At the r2SCAN+U level, MnRaO2 (P3121) shows a formation enthalpy of -2.4 eV per atom.